- hafnon (hafnium silicate), vacant O site neighboring a substitutional La impurity at the Hf site, charge 0, spin 1/2, about Cs symmetry, nucleus: Si with 3 O at 1.61 to 1.62 Å, with the most spin: PBEsol on HSE06 geometries (remark: this charge is never the stable one; the isotropic part lacks core polarization) ²⁹Si isotropic hyperfine coupling constant -514 MHz, b(²⁹Si) (A∥ = a + 2b) -39.7 MHz
- alpha-quartz silica in #154, K interstitial neighboring a substitutional Mg impurity at the Si site, charge 0, spin 1/2, about C1 symmetry, nucleus: Si with 4 O at 1.59 to 1.66 Å, 3.65 Å from the atom with the most spin: HSE06 (remark: HSE06, which gave the structure, may spread the hole too far; the isotropic part lacks core polarization) ²⁹Si isotropic hyperfine coupling constant 5.33 MHz, b(²⁹Si) (A∥ = a + 2b) -2.01 MHz
- α-quartz GeO2 in P3121, Si on Ge's site next to Y on Ge's site, charge 0, spin 1/2, about C1 symmetry, nucleus: Si with 4 O at 1.58 to 1.64 Å, part of the defect, 3.66 Å from the atom with the most spin: DD-PBE0 on HSE06 geometries (remark: a lower, rearranged state exists; the isotropic part lacks core polarization) ²⁹Si isotropic hyperfine coupling constant 0.32 MHz, b(²⁹Si) (A∥ = a + 2b) -0.30 MHz
- 3C-SiC in F-43m, Al on Si's site next to Al on Si's site, 3C polytype, charge -1, spin 1/2, about C2v symmetry, nucleus: Si with 4 C at 1.87 to 1.90 Å, 4.78 Å from the atom with the most spin, mean of 2 alike: PBEsol on HSE06 geometries (remark: the isotropic part lacks core polarization) ²⁹Si isotropic hyperfine coupling constant 2.00 MHz, b(²⁹Si) (A∥ = a + 2b) -1.64 MHz
- zinc-blende Si0.5Ge0.5, substitutional Fe impurity at the Si site, an ordered alloy, charge 0, spin 2, about C3v symmetry, nucleus: Si with 4 Ge at 2.39 to 2.40 Å, 7.86 Å from the atom with the most spin, mean of 6 alike: r²SCAN on HSE06 geometries (remark: a mean over unlike nuclei or directions; the isotropic part lacks core polarization) ²⁹Si isotropic hyperfine coupling constant -1.71 MHz, b(²⁹Si) (A∥ = a + 2b) -0.35 MHz
- disilicon dinitride oxide (Si2N2O) in #36, substitutional C impurity at the N site neighboring a substitutional C impurity at the N site, charge -1, spin 1/2, about C1 symmetry, nucleus: Si with 1 O at 1.64 Å, 1 N at 1.75 Å and 2 C at 1.75 to 1.80 Å, 1.8 Å from the atom with the most spin: r²SCAN on HSE06 geometries (remark: the isotropic part lacks core polarization) ²⁹Si isotropic hyperfine coupling constant 33.9 MHz, b(²⁹Si) (A∥ = a + 2b) -0.71 MHz
- diamond cubic silicon, Ni interstitial neighboring substitutional Se, charge +1, spin 1/2, about Cs symmetry, nucleus: Si with 3 Si at 2.33 to 2.35 Å and 1 Se at 2.46 Å, 4.14 Å from the atom with the most spin: r²SCAN on HSE06 geometries (remark: probably depends on the cell's size; the isotropic part lacks core polarization) ²⁹Si isotropic hyperfine coupling constant -25.9 MHz, b(²⁹Si) (A∥ = a + 2b) -11.2 MHz
- zircon-type ZrSiO4, vacant O site neighboring a substitutional F impurity at the O site, charge 0, spin 1/2, about Cs symmetry, nucleus: Si with 2 O at 1.68 Å, with the most spin: PBEsol on HSE06 geometries (remark: this charge is never the stable one; the isotropic part lacks core polarization) ²⁹Si isotropic hyperfine coupling constant -18.4 MHz, b(²⁹Si) (A∥ = a + 2b) -44.6 MHz
- beta-silicon nitride in #176, substitutional Ti impurity at the Si site neighboring a substitutional C impurity at the Si site, charge -3, spin 1/2, about C1 symmetry, nucleus: Si with 4 N at 1.67 to 1.76 Å, 3.03 Å from the atom with the most spin: r²SCAN on HSE06 geometries (remark: the isotropic part lacks core polarization) ²⁹Si isotropic hyperfine coupling constant -29.5 MHz, b(²⁹Si) (A∥ = a + 2b) -0.69 MHz
- germanium-I, substitutional Si neighboring substitutional S, at the measured lattice, charge +1, spin 1/2, about Cs symmetry, nucleus: Si with 1 S at 2.26 Å and 3 Ge at 2.39 to 2.43 Å, part of the defect, 4.2 Å from the atom with the most spin: DD-PBE0 on HSE06 geometries (remark: the isotropic part lacks core polarization) ²⁹Si isotropic hyperfine coupling constant 0.15 MHz, b(²⁹Si) (A∥ = a + 2b) -1.98 MHz